DFT results

| compound | symmetry | theory | energy of formation [eV/atom] |
|---|---|---|---|
| BaSb2AlGaO7 | R3 | r2SCAN meta-GGA | -2.34 |